Formula & Symmetry & System & Theory & Remark & Result \\
\hline
MgPd2PtO6 & Cmmm & - & r2SCAN & - & mean phonon frequency 394 cm-1; Debye temperature of the mean phonon frequency 756 K; widest phonon gap 0 cm-1; zero point energy 73.3 meV/atom; isochoric specific heat at 298 K 0.344 J/(g K) \\
CsHo2Ag3Te5 & Cmcm & - & r2SCAN+rVV10 & - & mean phonon frequency (Cs) 61 cm-1; mean phonon frequency (Ag) 77 cm-1; mean phonon frequency (Ho) 85 cm-1; mean phonon frequency (Te) 104 cm-1 \\
BeCN2 & I-42d & - & r2SCAN & - & thermal pressure at 300 K (a) 1.5 MPa/K; thermal pressure at 300 K (b) 1.5 MPa/K; thermal pressure at 300 K (c) 0.79 MPa/K \\
La2B4O9 & P-1 & electrons & r2SCAN + SOC & The electrons are so heavy that they may hop rather than move in bands, which the calculation assumes & Seebeck coefficient at 900 K (doping 1e+18 per cm³) -852 μV/K; Seebeck coefficient at 900 K (doping 1e+19 per cm³) -654 μV/K; Seebeck coefficient at 900 K (doping 1e+20 per cm³) -455 μV/K; Seebeck coefficient at 900 K (doping 1e+21 per cm³) -255 μV/K \\
BiSm$_{2}$O$_{2}$ & No. 139 & - & r2SCAN & has imaginary modes; may be too low, without LO-TO splitting & highest phonon frequency 583 cm-1 \\
ZnYPO & No. 166 & T/K = 300 & r2SCAN & - & frequency below which heat is carried (50%) 59 cm-1; frequency below which heat is carried (90%) 132 cm-1 \\
HgMg$_{2}$S$_{3}$ & No. 43 & free holes & r2SCAN + SOC & - & Seebeck coefficient at 600 K (doping 1e+18 per cm³) 716 μV/K; Seebeck coefficient at 600 K (doping 1e+19 per cm³) 518 μV/K; Seebeck coefficient at 600 K (doping 1e+20 per cm³) 322 μV/K; Seebeck coefficient at 600 K (doping 1e+21 per cm³) 142 μV/K \\
Sr$_{2}$Si$_{5}$N$_{8}$ & No. 31 & T/K = 600 & r2SCAN & - & lattice thermal conductivity (a) 3.0 W/(m K); lattice thermal conductivity (b) 2.2 W/(m K); lattice thermal conductivity (c) 3.0 W/(m K) \\
cobaltite (cobalt arsenic sulfide) & - & free holes & HSE06 + SOC & - & Seebeck coefficient at 600 K (doping 1e+18 per cm³) 688 μV/K; Seebeck coefficient at 600 K (doping 1e+19 per cm³) 490 μV/K; Seebeck coefficient at 600 K (doping 1e+20 per cm³) 296 μV/K; Seebeck coefficient at 600 K (doping 1e+21 per cm³) 128 μV/K \\
Y4FeGa12 & Im-3m & - & r2SCAN & - & rms displacement along one axis at 298 K (Y) 0.080 Å; rms displacement along one axis at 298 K (Fe) 0.082 Å; rms displacement along one axis at 298 K (Ga) 0.091 Å \\
molybdenum(IV) telluride (MoTe$_{2}$) & No. 187 & CB electrons & r2SCAN + SOC & The undoped crystal's own electrons and holes change the coefficient by 10 μV/K or more up to 10¹⁸ per cm³ at 900 K, and the second set's often at heavier doping and lower temperature too. Those values hang on the gap, and on giving electrons and holes the same relaxation time. r2SCAN usually makes a gap too narrow. HSE06 gives these bands a gap of 1.25 eV & Seebeck coefficient at 900 K (doping 1e+18 per cm³) -472 μV/K; Seebeck coefficient at 900 K (doping 1e+19 per cm³) -574 μV/K; Seebeck coefficient at 900 K (doping 1e+20 per cm³) -384 μV/K; Seebeck coefficient at 900 K (doping 1e+21 per cm³) -192 μV/K \\
AlLa$_{3}$O$_{6}$ & No. 36 & - & r2SCAN & signs depend on the cell's orientation & piezoelectric stress coefficient (e15) 0.19 C/m²; piezoelectric stress coefficient (e24) 0.04 C/m²; piezoelectric stress coefficient (e31) -0.31 C/m²; piezoelectric stress coefficient (e32) -0.53 C/m²; piezoelectric stress coefficient (e33) -0.13 C/m² \\
Co$_{3}$Fe & No. 123 & - & r2SCAN & - & rms displacement along one axis at 298 K (Fe) 0.059 Å; rms displacement along one axis at 298 K (Co) 0.063 Å \\
monoclinic NaSbS2 & C2/c & holes & HSE06 + SOC & - & Seebeck coefficient at 300 K (doping 1e+18 per cm³) 384 μV/K; Seebeck coefficient at 300 K (doping 1e+19 per cm³) 196 μV/K; Seebeck coefficient at 300 K (doping 1e+20 per cm³) 63 μV/K \\
HfZnBa$_{2}$S$_{5}$ & No. 36 & - & r2SCAN + SOC & The undoped crystal's own electrons and holes change the coefficient by 10 μV/K or more up to 10¹⁸ per cm³ at 900 K, and the second set's often at heavier doping and lower temperature too. Those values hang on the gap, and on giving electrons and holes the same relaxation time. r2SCAN usually makes a gap too narrow. HSE06 gives these bands a gap of 1.90 eV & undoped Seebeck coefficient (a, 900 K) -649 μV/K; undoped Seebeck coefficient (b, 900 K) 352 μV/K; undoped Seebeck coefficient (c, 900 K) -411 μV/K \\
Mg3VO4 & Cmmm & - & r2SCAN+U & without LO-TO splitting & top optical phonon 601 cm⁻¹ \\
GeBr$_{2}$F$_{10}$ & No. 14 & - & r2SCAN and r2SCAN+rVV10 & - & static permittivity 6 \\
Bi$_{2}$Rh$_{3}$S$_{2}$ & No. 12 & - & r2SCAN + SOC & The undoped crystal's own electrons and holes change the coefficient by 10 μV/K or more up to 10²¹ per cm³ at 300 K, up to 10²¹ at 600 K and up to 10²¹ at 900 K, and the second set's often at heavier doping and lower temperature too. Those values, of which some even have their sign reversed, hang on the overlap, and on giving electrons and holes the same relaxation time. r2SCAN can close a real gap & undoped conductivity over relaxation time (third, 300 K) 55 ×10¹⁸ per Ω m s; undoped conductivity over relaxation time (third, 600 K) 54 ×10¹⁸ per Ω m s; undoped conductivity over relaxation time (third, 900 K) 53 ×10¹⁸ per Ω m s \\
Mn5O8 & C2/m & - & HSE06 & - & electronic permittivity 5.95; refractive index 2.44; birefringence 0.364; reflectance below the gap 0.175; electronic polarisability 20.3 Å³ per formula unit \\
LaTiSbO6 & P312 & at 600 K & r2SCAN & - & lattice thermal conductivity 2.7 W/(m K); isotopically pure lattice thermal conductivity 2.7 W/(m K); lattice thermal conductivity in 100 nm grains 2.3 W/(m K); lattice thermal diffusivity 0.94 mm²/s; isochoric heat capacity 2.81 MJ/(m³ K); heat capacity weighted anharmonic linewidth percent of frequency 4.5 \\
Ca$_{2}$VO$_{7}$As & No. 8 & - & r2SCAN & - & static permittivity 8 \\
calcium magnesium dioxide (CaMgO$_{2}$) & No. 59 & - & r2SCAN & - & theoretical band gap 5.1 eV \\
hexagonal indium zinc sulfide & No. 164 & - & r2SCAN+rVV10 & - & mean phonon frequency (Zn) 140 cm-1; mean phonon frequency (In) 119 cm-1; mean phonon frequency (S) 243 cm-1 \\
gold(III) oxide chloride (AuOCl) & No. 148 & - & r2SCAN & - & isochoric specific heat at 298 K 0.249 J/(g K) \\